Crystal  Case  Method  Si-O Wiberg bond order (bond to the leaving group)  Intrinsic atomic orbital charge on the central Si [e]  Intrinsic atomic orbital charge on the leaving O [e]
third transition state in the aqueous cleavage of the Si-O bond of Si(NH2)(OH)2-OSiH3 (a cluster model of silicon oxynitride) by two HF  3 further explicit waters, etchant at 1 mol/L, its parts already together, associative path; at this point: 3 H transfers  ωB97M-V/SMD//B3LYP-D4  0.47  1.89  -0.92